Simulation summary

[r2SCAN+rVV10 shifted to the HSE06 gap] CsSrYBr6 in P-31c: onset of direct absorption at 1 per μm = 5.93 eV, calculated onset above band gap = 0.01 eV, onset of direct absorption at 10 per μm = 5.99 eV, direct absorption at 589 nm = 0.00 per μm, efficiency of an ideal solar cell 0.5 μm thick by direct absorption = 0.0 %